Compound & Space group & Case & Functional & Remark & EA [eV] & lab value \\
\hline
ordered Ga$_{0.6}$Al$_{0.4}$Sb & - & slab cut parallel to the (11$\bar{2}$0) plane, about 9 Å thick ({110} on the underlying cubic axes), with As for the outermost Sb & PW91 & - & 4.00 & - \\
wurtzite cadmium telluride(10$\bar{1}$0) surface & - & 16.2 Å film & revPBE & - & 4.02 & CdTe (F-43m): electron affinity = 4.28 eV (p-type) \\
ordered W$_{0.5}$Mo$_{0.5}$Se$_2$ & Pmma & freestanding sheet, 1 layer & rVV10 & - & 3.93 & - \\
SnPtSe4 & C2/m & sheet, 1 layer & DFT-LDA & - & 4.93 & - \\
chromium tribromide & R$\bar{3}$ & freestanding sheet, 2 layers & DFT-LDA & - & 5.13 & - \\
ordered In$_{0.75}$Ga$_{0.25}$Se & Pm & freestanding sheet, 1 layer & PBE+D3 & doubtful & 4.29 & - \\
ordered Ga$_{0.5}$Al$_{0.5}$P(11$\bar{2}$0) surface & P3m1 & 7.8 Å film & LAK & - & 3.61 & - \\
Ga$_3$Te$_2$Se & Cm & freestanding sheet, 1 layer & r2SCAN+D3(BJ) & doubtful & 3.39 & - \\
Na3PS4 & I-43m & (001) surface, 6.9 Å film & DFT (PBEsol) & - & 3.29 & - \\
indium monotelluride & - & freestanding sheet & HSEsol & - & 3.52 & - \\
cadmium stannate(010) surface & Pbam & 9.9 Å film & DFT (PBEsol) & - & 5.28 & - \\
BiSb$_3$Te$_6$ & Cm & freestanding sheet, 1 layer & PBE+D3(BJ) & - & 4.22 & - \\